When NiAs-type chromium monoarsenide is calculated with DFT (LDA), the ΔE_f is -0.15 eV/atom.
When Bi2FeAlO6 (C2/m) is calculated with WC (remark: doubtful: it includes the strain energy of another functional's geometry), the ΔE_f is -1.62 eV/atom.
We ran r2SCAN+rVV10 on HfTi3Si4 (Pm) (remark: doubtful: it includes the strain energy of another functional's geometry) and found that its ΔE_f is -0.81 eV/atom.
We ran LAK on RuIr2NbO8 (Cmm2) (remark: doubtful: it includes the strain energy of another functional's geometry) and found that its ΔE_f is -1.65 eV/atom.
We ran DFT (LDA) on trigonal SnWS3Te (P3m1, #156) (remark: doubtful: it includes the strain energy of another functional's geometry) and found that its ΔE_f is -0.33 eV/atom.
When monoclinic SnNi2MnS6 (Cm, #8) is calculated with rev-vdW-DF2, the ΔE_f is -0.44 eV/atom.
When trigonal VTiBa2S6 (P-3m1, #164) is calculated with PET-OMAD-S (machine-learned potential), the ΔE_f is -1.59 eV/atom.
When tetragonal AlTlHfAs2 (P-4m2, #115) is calculated with PET-OMat-S (machine-learned potential), the ΔE_f is -0.19 eV/atom.
We ran rVV10 on monoclinic Ga2AlLi3S3Se3 (Cm, #8) and found that its ΔE_f is -0.95 eV/atom.
We ran DFT (r2SCAN) on D019 SnV3 (P6_3/mmc, #194) and found that its ΔE_f is -0.06 eV/atom. When SnV3 (cubic, Pm-3n) is measured, the formation enthalpy is -66.9 kJ/mol (298 K).
When orthorhombic SiO2 (silicon dioxide) (Ima2, #46) is calculated with PBE+D3 (remark: doubtful: it includes the strain energy of another functional's geometry), the ΔE_f is -2.78 eV/atom. In experiments on SiO2 (alpha, P3121), the formation enthalpy is -910.94 kJ/mol (298 K).
When orthorhombic Ti2LuRbO6 (Amm2, #38) is calculated with MACE-MPA-0 (machine-learned potential), the ΔE_f is -3.08 eV/atom.